Simulation summary

* 15R-SiC in R3m, V substituting for Si (site 5 of 5), 1 in 35: DFT-LDA net spin magnetic moment per cell 1.002 Bohr magnetons, maximum local spin moment 0.854 Bohr magnetons
* Ni2GeO4 in Fd-3m, Pb substituting for Ge, 1 in 4: PBEsol+U net spin magnetic moment per cell 16 Bohr magnetons, maximum local spin moment 1.790 Bohr magnetons
* Ni<sub>2</sub>SiO<sub>4</sub> in Fd-3m, No. 227, C<sub>O</sub> center, 12.5% C-doped: rSCAN net spin magnetic moment per cell 6 Bohr magnetons, maximum local spin moment 1.666 Bohr magnetons
* Ni<sub>7</sub>Au<sub>2</sub> in P-31m, No. 162, Pt<sub>Ni</sub> center (next to 6 Au and 6 Ni), site fraction 1/21: OFR2 (remark: doubtful) net spin magnetic moment per cell 12.5 Bohr magnetons
* Cs<sub>4</sub>CdNi<sub>3</sub>F<sub>12</sub> in R-3m, No. 166, Fe<sub>Ni</sub> center (site 1 of 2), site fraction 1/6: DFT (PBEsol) net spin magnetic moment per cell 14 Bohr magnetons, maximum local spin moment 3.694 Bohr magnetons
* SrCaO2 in P4/mmm, neutral Ca interstitial, 32-atom cell: DFT (PBEsol) (remark: doubtful) net spin magnetic moment per cell 0.266 Bohr magnetons, maximum local spin moment 0.046 Bohr magnetons
* layered LiRhO<sub>2</sub>, neutral Va<sub>Rh</sub> center, 28 atoms per supercell: v2-sregTM net spin magnetic moment per cell 3 Bohr magnetons, maximum local spin moment 0.296 Bohr magnetons
* ScIn<sub>2</sub>AlO<sub>6</sub> in C2/m, No. 12, N<sub>O</sub> center (3-fold site), site fraction 1/24: DFT (r2SCAN) net spin magnetic moment per cell 1 Bohr magnetons, maximum local spin moment 0.720 Bohr magnetons